Simulation summary

Calculations on the HfSnO4 (001) surface [P21/m, #11] (slab thickness = 13.6 Å) with PBEsol yield an electron affinity of 4.71 eV.